Simulation summary

| formula | case | functional | remark | result |
|---|---|---|---|---|
| clean Ge(100) p(2×2) with asymmetric dimers | etch step CCl4(g) → CCl3 (on 1 Ge) + Cl (on 1 Ge) (CCl4 breaking its C-Cl bond), 1.28 nm² surface cell | r²SCAN+rVV10 | not checked against measurements | barrier height measured from the adsorbed state 0.16 eV; relative energy of the transition state, with the separated reactants as zero -0.31 eV; activation energy of the reverse reaction 2.61 eV; overall barrier (largest rise from any state to a later one) 0.16 eV |
| bare TiN(100) | reaction MoCl5 → MoCl5* (between the inhibitors) at a full inhibitor layer of methanethiol (bound by MeSH → CH3S* + ½ H2; 6.2 per nm²), less one molecule per cell,, 1.78 nm² cell | optB88-vdW//r²SCAN+rVV10 | not checked against measurements; its electronic state is in doubt; the adsorbed precursor is ionized, so this holds only at about one per cell; the top may be a constrained point on the way into the layer | barrier height measured from the adsorbed state 0.08 eV |
| amorphous HfO2 with 6.7 OH per 100 Å² of surface | reaction ethanedithiol → C2H5S2* + H* (by S-H scission; ethanedithiol = 1,2-ethanedithiol), 1.19 nm² supercell | rev-vdW-DF2//r²SCAN+rVV10 | r2SCAN+rVV10 missed its lab check on barriers; one patch of a glass that a learned potential made | barrier height measured from the adsorbed state 0.32 eV; transition-state level, with the zero of energy at the separated reactants -0.76 eV |
| H-covered Si(001)-2×1 | reaction SnCl4(g) + H* → SnCl3* + HCl(g) (exchange with a surface group; the two bonds swap partners) at a surface Si atom, 2.36 nm² surface cell | rev-vdW-DF2//r²SCAN+rVV10 | not checked against measurements; a higher saddle may lie on the way; other bonds change too | ΔE‡ (from the adsorbed state) 0.93 eV; ΔE‡ measured from the infinitely separated reactants 0.56 eV; activation energy of the reverse reaction starting from the adsorbed products 1.23 eV; overall barrier height, largest energy difference between any state and a later, higher one, counting desorption 0.93 eV |
| Ir(111) + 1.0 O nm⁻² (terrace) | etch step *IrO2 + *O → IrO3(g) (the Ir is an adatom, and takes O from the terrace), 1.02 nm² surface cell | r²SCAN+rVV10 | not checked against measurements; a higher saddle may lie on the way | reaction barrier 1.09 eV; E_a,rev (from the adsorbed products) 0.12 eV |
| β-Si3N4(0001) with 6.0 NH2 and 6.0 NH per nm² | reaction Hf-N-H* + TaCl5 → Hf-N-TaCl4* + HCl (next cycle's ligand exchange; following N-H* + HfCl4 → N-HfCl3* + HCl and then N-HfCl3* + NH3 → N-HfCl2(NH2)* + HCl and then N-HfCl2(NH2)* + NH3 → N-HfCl(NH2)2* + HCl and then N-HfCl(NH2)2* + NH3 → N-Hf(NH2)3* + HCl; the grafted Hf is bonded to one N and two NH2 of the surface), 1.50 nm² cell | rev-vdW-DF2//r²SCAN+rVV10 | r2SCAN+rVV10 missed its lab check on barriers; a higher saddle may lie on the way; other bonds change too | ΔE‡ (from the adsorbed state) 0.56 eV; overall barrier height, largest energy difference between any state and a later, higher one, counting desorption 1.62 eV |
| fluorinated α-Al2O3(0001), with 15.3 F per nm² | ligand transfer F* + GeCl4 → Cl* + GeFCl3, which hands Cl to a top Al atom (originally bonded to 3 O and 3 F), 1.37 nm² cell | RPBE//r²SCAN+rVV10 | r2SCAN+rVV10 missed its lab check on barriers; a lower path may exist; a surface atom is also pulled from its site | barrier height measured from the adsorbed state 3.58 eV; relative energy of the transition state, with the separated reactants as zero 3.74 eV; E_a,rev (from the adsorbed products) 1.52 eV; maximum energy climb along the path through desorption, from any state to a later one 3.74 eV |
| H-terminated Si(001)-(2×1) with a nearby top-layer Ge atom (one atom, nearest equivalent site not bonded to the reaction site) | reaction H* + H* → H2(g) (recombinative desorption) at neighbouring atoms of two dimers in one row (Si-H and Si-H), 2.36 nm² surface cell | RPBE//r²SCAN+rVV10 | r2SCAN+rVV10 missed its lab check on barriers | energy barrier 2.12 eV; activation energy of the reverse reaction starting from the adsorbed products 0.01 eV; overall barrier height, largest energy difference between any state and a later, higher one, counting desorption 2.12 eV |